Computed values

- cleavage of CH3NH* into CH3N* and H* on the Al/Cu-terminated (101) surface of θ-phase CuAl2: r2SCAN+rVV10//rev-vdW-DF2 (remark: not checked against measurements) ΔEr (each adsorbed species calculated separately) 0.10 eV
- elementary step NH* + O* → OH* + N* on RuAl(110) with mixed Al/Ru termination: RPBE//rev-vdW-DF2 (remark: not checked against measurements) ΔEr (each adsorbed species calculated separately) 0.36 eV
- amorphous GeO2, reaction Ge-O + HCl → Ge-Cl + H-O of one molecule with one Ge-O bond, mean over 3 typical bonds: PBE0-D3(BJ) on r2SCAN+rVV10 geometries (remark: the same calculation in r2SCAN+rVV10 missed its lab check on reaction energies; a learned potential made the glass; at some sites the attacked bond doesn't fully break) product-state energy with the free molecule plus empty glass as the zero of energy (negative = more stable) 0.52 eV
- α-quartz SiO2(0001) with a geminal silanol density of 9.7 nm⁻², etch step (*O)SiF3 + CH2F2(g) → *OCH2F + SiF4(g) (CH2F2 breaking the last Si-O back bond; once the site has reacted with 1 HF), A_cell = 1.44 nm²: rev-vdW-DF2//r2SCAN+rVV10 (remark: not checked against measurements) reaction energy from separated reactants to separated products 0.03 eV
- the reaction cyclo[C(CHCH2)CHCHCHCH]* → cyclo[C(CHCH)CHCHCHCH]* + H* on Rh(100): RPBE//rev-vdW-DF2 (remark: not checked against measurements) ΔEr (each adsorbed species calculated separately) 0.15 eV
- the reaction CH3N(CH3)CH2C(CH3)O* → CH3N(CH3)CHC(CH3)O* + H* on Al/Cu-terminated η2-CuAl(001) (axes b < c < a): RPBE//rev-vdW-DF2 (remark: not checked against measurements) ΔEr (each adsorbed species calculated separately) 0.20 eV
- amorphous phase of Ta3N5, reaction Ta-N + HCl → Ta-Cl + H-N of one molecule with one Ta-N bond, for a single typical 2.04 Å bond, target Ta 5-fold coordinated by N, leaving N 4-fold by Ta at 97°, 98° and 140° to the bond: r2SCAN+rVV10 (remark: this method missed its lab check on reaction energies; a learned potential made the glass; other bonds change too; the search is unsure in glasses with a metal; the molecule splits at another bond first; the attacked bond doesn't fully break) product-state energy with the free molecule plus empty glass as the zero of energy (negative = more stable) 1.35 eV
- the reaction Zr(CH3CH(CH2)CH3)Br3* → Zr(CH3C(CH2)CH3)Br3* + H* on Al-terminated D023-ZrAl3(110): RPBE//rev-vdW-DF2 (remark: this method puts whole depositions too far uphill) ΔEr (each adsorbed species calculated separately) 0.19 eV
- surface reaction Hf(N(CH3)2)4(NH3)* → Hf(N(CH3)2)4* + NH3* on HfN(100) with mixed Hf/N termination: r2SCAN+rVV10//rev-vdW-DF2 (remark: this method puts whole depositions too far uphill) ΔEr (each adsorbed species calculated separately) -0.75 eV
- the reaction SiIOCH3* → CH3O* + SiI* on Si-terminated HfSi(210) (axes b < c < a): optB88-vdW//rev-vdW-DF2 (remark: not checked against measurements) ΔEr (each adsorbed species calculated separately) 0.03 eV
- reaction SiCH3* → CH3* + Si* on Si-terminated IrSi(011) (axes b < a < c) precovered with 12.7 Si per nm², slab cell with a surface area of 1.57 nm²: rev-vdW-DF2 (remark: not checked against measurements; the surface itself rearranges) ΔEr (each adsorbed species calculated separately) -0.25 eV
- the reaction CH2* → CH* + H* on Sc/Si-terminated ScSi(010) (axes c < a < b): optB88-vdW//rev-vdW-DF2 (remark: not checked against measurements) ΔEr (each adsorbed species calculated separately) -0.22 eV
- the reaction CH3CH2OH* → CH3CH2O* + H* on Mo(110) precovered with 10.7 CO per nm², 1.12 nm² cell: r2SCAN+rVV10//rev-vdW-DF2 (remark: not checked against measurements) ΔEr (each adsorbed species calculated separately) -1.19 eV
- Ir(cyclo[CH2CH2CHCHCH2CHCHCH])(EtCp)* ⟶ Ir(EtCp)* + cyclo[CH2CH2CHCHCH2CHCHCH]* over iridium(100): r2SCAN+rVV10//rev-vdW-DF2 (remark: this method puts whole depositions too far uphill; an adsorbate's ring lies on the surface, and has nearly left its metal) ΔEr (each adsorbed species calculated separately) -1.18 eV
- bare amorphous HfO2, ligand transfer O* + SOCl2 → O-SOCl* + Cl*, which hands Cl to a top Hf atom (originally bonded to 5 O), 1.19 nm² cell: r2SCAN+rVV10 (remark: not checked against measurements; one patch of a glass that a learned potential made; other bonds change too) ΔE from the separated reactants to the product -3.68 eV
- amorphous SnO2, reaction Sn-O + HCl → Sn-Cl + H-O of one molecule with one Sn-O bond, at one 1.97 Å bond picked for a low product, with the attacked Sn bonded to 5 O, and the leaving O to 2 Sn at an angle of 142° to the bond: rev-vdW-DF2 on r2SCAN+rVV10 geometries (remark: the same calculation in r2SCAN+rVV10 missed its lab check on reaction energies; a learned potential made the glass; other bonds change too; the search is unsure in glasses with a metal; the molecule falls apart with no barrier; the attacked bond doesn't fully break) product-state energy with the free molecule plus empty glass as the zero of energy (negative = more stable) -0.05 eV